First-principles data

r²SCAN predicts that Ag1 Sr5 Zn2 [I4/mcm] has a plasma energy of 1.93 eV, a root mean square (RMS) electron velocity on the Fermi surface of 2.54 ×10⁵ m/s, a ρ·λ of 36.9 ×10⁻¹⁶ Ω m², a minimum unscreened plasma frequency of 1.43 eV, a maximum plasma frequency of 2.14 eV and a ρ × λ (best axis) of 31.5 ×10⁻¹⁶ Ω m².